DFT results

DFT (PBEsol) gives the Σ5 (310)[001] symmetric tilt grain boundary in CsCl-type IrAl (remark: not checked against measurements) a grain boundary energy of 1.344 J m⁻². DD-PBE0 gives the N_O defect in a-In-Ga-Zn-O with a cation ratio of In:Ga:Zn = 5:1:6 (at an O site originally bonded to In at 2.03 Å, Zn at 2.05 Å, In at 2.09 Å, Zn at 2.44 Å) (remark: a learned potential made the glass; not checked against measurements, and a related check on crystals missed; one site in one model) an energy of the oxygen vacancy filling reaction with half a molecule of N₂ (defect charge 0 unfilled and -1 filled, Fermi level at the conduction band minimum, negative if favoured) of 1.64 eV and an energy of the oxygen vacancy filling reaction with half a molecule of N₂ (defect charge +2 unfilled and -1 filled, Fermi level at the conduction band minimum, negative if favoured) of 0.71 eV. RPBE gives CsCl-type LiAg (Pm-3m) (remark: not checked against measurements) an areal ballistic conductance for transport normal to the (001) plane of 0.707 ×10¹⁵ S/m², an areal ballistic conductance for transport normal to the (110) plane of 0.684 ×10¹⁵ S/m², an areal ballistic conductance for transport normal to the (111) plane of 0.733 ×10¹⁵ S/m² and an orientation-averaged ballistic conductance per unit area of 0.707 ×10¹⁵ S/m². RPBE predicts that ordinary Hf–O bond in the vicinity of the interface of amorphous HfO₂ on amorphous In₃GaZn₂O₈ (1.7 Å into the amorphous HfO2 from interface 2, total charge 0, reaction: Hf-O + H2 → Hf-H + H-O) (remark: one path at one site in one model; not checked against measurements) has a forward activation energy of 1.04 eV, a barrier height for the reverse reaction of 0.46 eV and an E_FS − E_IS of 0.58 eV. LAK on r²SCAN geometries gives an O atom (bonded to 2 Ga and 1 Zn; 3.35 Å from the defect) at an O vacancy (charge +2; the missing O was bonded to 2 In and 2 Zn; nearest metals Zn at 1.9 Å, Zn at 2.3 Å, In at 2.3 Å, In at 3.0 Å and Zn at 3.3 Å) in reduced-density amorphous InGaZnO₄ (ρ = 4.75 g cm⁻³) (remark: such values missed their lab check; a learned potential made the glass; the structure isn't a minimum in HSE06; includes a lasting rearrangement of the glass) a ¹⁷O quadrupolar coupling constant C_Q of 3.65 MHz. ωB97M-V//ωB97X-D3(BJ) predicts that the gas-phase protolysis MoH2Cp2 + HI → MoH2CpI + CpH has a ratio of the Eckart tunneling-corrected to the uncorrected rate constant for the highest TS at 100 °C of 1, a ratio of the Eckart tunneling-corrected to the uncorrected rate constant for the highest TS at 200 °C of 1, a ratio of the Eckart tunneling-corrected to the uncorrected rate constant for the highest TS at 300 °C of 1 and a ratio of the Eckart tunneling-corrected to the uncorrected rate constant for the highest TS at 400 °C of 1. hybrid DFT (HSE06) gives O-site P (P_{O}) in m-HfO₂ (on the O site with 4 Hf neighbours at a mean 2.20 Å, net spin 0 μB at charge +3 and 1 μB at charge +2, in a metastable form at charge +2) (remark: it has rearranged away from the named sites; one charge is never the lowest (negative U); the host also self-traps holes; such energies were too low in their lab check) a vertical luminescence energy for valence-band hole capture, initial defect charge +2 of 3.31 eV and a vertical hole photoionization energy of the defect in charge state +3 of 5.50 eV. ωB97X-D3(BJ) gives the transition state of the gas-phase protolysis Ir(MeCp)(chd) + HI → Ir(chd)I + MeCpH (singlet path; MeCpH: 1-methylcyclopentadiene, chd: 1,3-cyclohexadiene) an absolute frequency of the imaginary mode of 160 cm⁻¹ and a Σq_Hirshfeld (atoms of reactant 1) of 0.58 e. r²SCAN-D4//PBE0-D3(BJ) predicts that the gas-phase reaction ZrHCl3 → ZrCl3 + H (remark: not checked against measurements) has a reaction enthalpy for bond cleavage at 298 K of 282.4 kJ mol⁻¹. HSE06 on r²SCAN geometries gives the O atom (of those within 4 Å) whose 1s level changes most at interstitial H (charge -1) in a-InGaO (In:Ga = 1:1) (remark: such values missed their lab check; a learned potential made the glass; some sites include a lasting rearrangement of the glass; most sites probably have a lower form) a ¹⁷O NMR quadrupolar coupling magnitude abs(C_Q), averaged over 16 sites of 4.06 MHz, a smallest absolute ¹⁷O quadrupole coupling constant C_Q among 16 sites of 1.73 MHz, a max abs(C_Q) of ¹⁷O over 16 sites of 6.09 MHz, a ¹⁷O C_Q magnitude std. dev. (1σ, 16 sites) of 1.37 MHz, an average magnitude of C_Q = e²qQ/h for ¹⁷O over the 5 sites with a bonding environment of 2 In and 1 Ga of 4.41 MHz and an average magnitude of C_Q = e²qQ/h for ¹⁷O over the 6 sites with a bonding environment of 1 In and 2 Ga of 5.02 MHz. rev-vdW-DF2 gives Si2H6 adsorbed on Si-terminated ZrSi2(021) (axes c < a < b) (remark: this method missed its lab check on binding energies; a pose with a barely broken bond is lower; some starts fell apart, so it may be short-lived) an adsorption free energy in the harmonic approximation at 200 °C and 10 Pa of 0.65 eV, an adsorption free energy in the harmonic approximation at 300 °C and 10 Pa of 0.89 eV and an adsorption free energy in the harmonic approximation at 400 °C and 10 Pa of 1.13 eV. DFT (PBEsol) predicts that gadolinium and niobium co-doped HfO₂, antipolar orthorhombic phase (Pbca), at 6.25% and 6.25% of cation sites, respectively (stress-free, one quasi-random Hf28Gd2Nb2O64 cell) (remark: not checked against measurements; 4f levels left out) has a calculated E_gap (counting any defect levels) of 3.2 eV. r²SCAN+rVV10//rev-vdW-DF2 predicts that the reaction CH2NH* → CH2N* + H* on Mo/Si-terminated tetragonal MoSi2(110) (remark: the same calculation in rev-vdW-DF2 missed its lab check) has a barrier height from the adsorbed reactant to the transition state of 1.66 eV and an apparent activation barrier, referenced to the gas-phase reactant of -0.73 eV. r²SCAN+rVV10 predicts that a single Ru adatom at a B step (with a triangular microfacet) of Ru(0001), with In in every third edge site (remark: this method missed its lab check on barriers; the adatom is metastable, as it's lower once it enters or rearranges the surface; functionals disagree on its spin; the slab's magnetism may be an artefact; the added element's arrangement is assumed) has a step-down diffusion barrier via the hopping mechanism, relative to the upper-edge site of 0.815 eV and an E_a for step descent by exchange (initial state at the upper step edge) of 0.341 eV. CCSD(T)//ωB97X-D3(BJ) gives gaseous Ti(OMe)3 (name: trimethoxotitanium) (remark: not checked against measurements; more diffuse functions might bind the anion more) an EA_adiab of 0.12 eV and an anion vertical detachment energy of 0.24 eV. HSE06 ΔSCF on r²SCAN geometries gives C-site N neighboring Si-site B (N_{C}–B_{Si}) in 4H-SiC (4H polytype, charge 0, on the Si site with 4 C at 1.89 to 1.90 Å and the C site with 4 Si at 1.88 to 1.90 Å, atom: N with 3 Si at 1.80 Å, part of the defect) (remark: such values missed their lab check) a N 1s BE shift referenced to the nitrogen-on-carbon defect with charge +1 of -1.69 eV. hybrid DFT (HSE06) gives Cu on Y's site in cubic Y2O3 (Ia-3) (in its lowest form at each charge) (remark: not checked against measurements) a relaxation volume at charge -1, Fermi level at the top of the valence band of -2.6 Å3 and a relaxation volume in charge state -1 with the Fermi level at the conduction band minimum of -7.3 Å3. B2GP-PLYP-D3(BJ)//ωB97X-D3(BJ) gives the gas-phase dissociative electron attachment e⁻ + Sn(NHMe)(NEtMe) → Sn(NEtMe) + NHMe⁻ (remark: not checked against measurements) a thermodynamic threshold energy at 0 K of 2.55 eV. ωB97M-V/SMD//B3LYP-D4 with no outer waters gives [Fe(H₃SiO₄)(H₂O)₅]⁺ dissolved in water (octahedral, quintet, ligand bound by 1 O, protonated at O ×3; ligand, in any protonation state: silicate) a Wiberg bond index between Fe and the ligand O atom of 0.30, a lowest Fe–H2O bond order (Wiberg) of 0.12 and a largest Wiberg index between iron and any aqua ligand of 0.15. B2GP-PLYP-D3(BJ)//ωB97X-D3(BJ) gives the gas-phase dissociative electron attachment e⁻ + Se(vinyl)Cl → Se(vinyl) + Cl⁻ (remark: not checked against measurements) a thermodynamic threshold energy at 0 K of -1.02 eV. DFT (PBEsol) predicts that S substituting for Ni at the Σ5 (310)[001] symmetric tilt grain boundary in fluorite NiSi2 (one solute atom per 0.92 nm²) (remark: not checked against measurements; the solute relaxes over 1 Å off that site) has a lowest segregation energy, referenced to a substitutional site in bulk NiSi₂ (negative values favour segregation) of -2.36 eV. HSE06-D3(BJ)//r²SCAN+rVV10 gives the etch step (*O)3Si(CH3) + HF(g) + NH3(g) → (*O)3SiF + CH4(g) + NH3(g) (HF replacing CH3, with NH3 as the proton's relay) on SiO₂ (amorphous, Si-CH₃ coverage 4.1 nm⁻²) (at the Si that starts bonded to O at 1.61, O at 1.64, O at 1.66 and C at 1.84 Å, whose 1.84 Å bond breaks, 1.45 nm² cell) (remark: may include the release of crowding strain; one patch of a glass that a learned potential made; one site of one small amorphous model) a calculated HOMO–LUMO gap of the thin slab after the step (including surface states, any gaseous product removed) of 6.85 eV, a vacuum-referenced energy of the slab's highest occupied state after reaction and desorption of any volatile product of -8.07 eV and an E_LUMO of the reacted slab (E_vac = 0, any gas product removed) of -1.22 eV. PBEsol + harmonic transition-state theory on rescaled r²SCAN geometries and vibrations predicts that Oᵢ migration in NiAl (Pm-3m) (remark: not checked against measurements; rough, as the barrier is comparable to kT; most of the impurity would be trapped at vacancies, so a measured diffusivity would be lower) has a common logarithm of the diffusion constant in m² s⁻¹ at 100 °C of -9.0, a common logarithm of the diffusion constant in m² s⁻¹ at 400 °C of -8.5, a common logarithm of the diffusion constant in m² s⁻¹ at 800 °C of -8.3, an activation energy for diffusion from the Arrhenius slope at 400 °C of 0.06 eV and a log10 of the diffusion pre-exponential factor D_0 (m²/s) at 400 °C of -8.0. ωB97M-V/SMD//B3LYP-D4 with no outer waters gives [VOCl(OH)(H₂O)₃]⁺ dissolved in water (distorted octahedral, singlet) a highest occupied molecular orbital (HOMO) energy of -11.065 eV, an E(LUMO) (may correspond to a diffuse state) of -1.722 eV, a continuum-model energy of solvation of -389.7 kJ mol⁻¹ and a magnitude of the dipole moment with the center of mass as origin of 15.40 D. r²SCAN+rVV10 gives one He atom in vitreous Si₄O₅N₂ (at one cell's bottleneck, in a ring of 6 Si, 1 N and 5 O atoms, centred 2.13 Å from the nearest atom of the undisturbed glass, closest contact He to O 2.27 Å, at the transition state) (remark: a learned potential made the glass) a He Bader charge of -0.02 e, a greatest distance moved by any atom of the glass of 0.16 Å and a strain energy E_strain of the host glass of 0.06 eV. ωB97M-V//ωB97X-D3(BJ) gives Cl⁺ elimination from TaFCl₃⁺ in vacuum to yield TaFCl₂ (remark: not checked against measurements; a ground state's spin is unsure; spin-contaminated) a 0 K dissociation energy of 9.85 eV. transition-state theory on ωB97M-V//r²SCAN+rVV10 predicts that the ligand transfer F* + TiCl4 → Cl* + TiFCl3, which hands Cl to a top Hf atom (originally bonded to 6 F) on (100) facet of HfF₄ (1.52 nm² cell) (remark: r2SCAN+rVV10 missed its lab check on barriers; a higher saddle may lie on the way; a lower path may exist; the products lie above the transition state; the saddle may be that of another motion) has a log10 of the reaction rate per free site (s⁻¹) from the gas at 1 Torr and 350 °C of 4.5, a log10 of the rate constant (s⁻¹) from the adsorbed state at 150 °C of 8.2, a log10 of the rate constant (s⁻¹) from the adsorbed state at 250 °C of 9.1 and a log10 of the rate constant (s⁻¹) from the adsorbed state at 350 °C of 9.8. PBEsol on r²SCAN geometries gives the recoil ejection of SiCl from the surface of Si0.5Ge0.5(100)-(2×1), with one Cl on each dimer atom (kick along the outward normal to the group SiCl as a whole, which has 3 Si-Ge bonds to the surface and whose Si lies 2.03 Å below the highest atom, 1.22 nm² cell at 0 K) (remark: not checked against measurements) a neutral SiCl removal energy at frozen geometry of 5.48 eV. binary-encounter-Bethe (BEB) theory on Hartree-Fock orbitals with an ωB97M-V threshold gives gaseous CHFI (name: fluoroiodomethyl radical) (remark: not checked against measurements) an ionization rate constant K_iz for Maxwellian electrons at T_e = 2 eV of 3.5e-16 m³/s, an ionization rate constant K_iz for Maxwellian electrons at T_e = 3 eV of 2.4e-15 m³/s, an ionization rate constant K_iz for Maxwellian electrons at T_e = 5 eV of 1.4e-14 m³/s and an ionization rate constant K_iz for Maxwellian electrons at T_e = 10 eV of 6.1e-14 m³/s. DFT (r2SCAN) gives Ti_Au at the ISF on the (111) plane in Au (Fm-3m) a local magnetic moment on Ti in the site adjacent to the fault plane of 0.72 μ_B and a magnetic moment of Ti far from the fault of 0.68 μ_B. r²SCAN on r²SCAN+rVV10 geometries gives one Ne atom in vitreous TiO₂ (at one cell's bottleneck, in a ring of 4 Ti and 4 O atoms, centred 0.99 Å from the nearest atom of the undisturbed glass, closest contact Ne to O 2.19 Å) (remark: not checked against measurements; a learned potential made the glass; bonds of the glass change) an activation energy for permeation, from the gas phase to the top of the easiest path through the glass of 2.54 eV and a diffusion barrier (highest point on the lowest-barrier path through the glass, relative to the lowest-energy site) of 2.27 eV. DFT (r2SCAN) predicts that polar orthorhombic Hf₀.₅Zr₀.₅O₂ whose cation sites are 6.25% Y and 6.25% Ga, with 3.12% of the O sites vacant to compensate (stress-free, one quasi-random Hf14Zr14Y2Ga2O62 cell, uniform polarization reversal with oxygen crossing the cation planes, through Pbcm) (remark: the same calculation in r2SCAN+rVV10 missed its lab check; real films switch at far lower fields) has an intrinsic coercive field for forward switching, from the steepest slope of the energy path of 19.0 MV/cm and an E_c (intrinsic, max. path slope, backward) of 11.2 MV/cm.